Simulation summary

r²SCAN's bands fitted to HSE06's (with spin-orbit coupling) gives orthorhombic CdZnSb$_2$ (Pca2$_1$) (temperature: 600, bands: hse06, carriers: electrons, doping: 19) a band gap of the bands used, in HSE06 with spin-orbit coupling of 0.57 eV.

r²SCAN's bands fitted to HSE06's (with spin-orbit coupling) predicts that MgCd7Te16 (P-1) has a band gap of the bands used, in HSE06 with spin-orbit coupling of 1.01 eV.

r²SCAN's bands fitted to HSE06's (with spin-orbit coupling) predicts that rhombohedral La$_2$GeI$_2$ (R-3m) (temperature: 900, bands: hse06, carriers: electrons, doping: 19) has a band gap of the bands used, in HSE06 with spin-orbit coupling of 0.63 eV.

r²SCAN's bands fitted to HSE06's (with spin-orbit coupling) predicts that orthorhombic TlCuHfSe$_3$ (Cmcm) (temperature: 600, bands: hse06, carriers: electrons, doping: 19) has a band gap of the bands used, in HSE06 with spin-orbit coupling of 1.19 eV.

r²SCAN's bands fitted to HSE06's (with spin-orbit coupling) gives Sc2In8O11 (I4/m) (temperature: 900, bands: hse06, carriers: electrons, doping: 19) a band gap of the bands used, in HSE06 with spin-orbit coupling of 2.47 eV.

r²SCAN's bands fitted to HSE06's (with spin-orbit coupling) gives cubic ZrPtSn (F-43m) (temperature: 300, bands: hse06, carriers: holes, doping: 19) a band gap of the bands used, in HSE06 with spin-orbit coupling of 1.18 eV.

r²SCAN's bands fitted to HSE06's (with spin-orbit coupling) gives tetragonal Sr$_4$BiAsO (I4mm) a band gap of the bands used, in HSE06 with spin-orbit coupling of 1.22 eV.

r²SCAN's bands fitted to HSE06's (with spin-orbit coupling) predicts that BaPo (P63/mmc) (temperature: 900, bands: hse06, carriers: electrons, doping: 19) has a band gap of the bands used, in HSE06 with spin-orbit coupling of 1.33 eV.